crystal	symmetry	case	functional	remark	result
double perovskite La2O6PtZn	-	vacant La site (Va_La)	r²SCAN with HSE06 band edges	further charges may be stable	(-2/-3) level relative to the valence band maximum 0.88 eV; (-2/-3) level's depth below the conduction band minimum 2.46 eV
Ag2GeSTe2	Cmc21	vacant Ag site (Va_Ag)	HSE06	-	acceptor ionization energy (0/-1) 0.05 eV; (0/-1) level's depth below the conduction band minimum 0.63 eV